DFT results

When TlBiF8 (space group P-1) is calculated with r2SCAN+rVV10, the CBM effective mass is 1.13 m₀.

When Ca$_2$CdBr$_6$ (space group R-3) is calculated with r²SCAN, the CBM effective mass is 0.62 m₀.

When Tl$_2$InGaF$_6$ (space group Fm-3m) is calculated with r2SCAN+rVV10, the CBM effective mass is 0.57 m₀.

When Li4B3N3Te2 (space group P321) is calculated with r²SCAN, the CBM effective mass is 0.76 m₀.

When InCl$_3$ (space group C2/m) is calculated with r2SCAN+rVV10, the CBM effective mass is 0.56 m₀.

When monoclinic GaAlO$_3$ is calculated with r2SCAN+rVV10, the CBM effective mass is 0.35 m₀.

When HgZn$_2$F$_6$ (space group P-31m) is calculated with r2SCAN+rVV10, the CBM effective mass is 0.45 m₀.

We ran r2SCAN+rVV10 on GeClF3 (space group R3m) and found that its CBM effective mass is 0.80 m₀.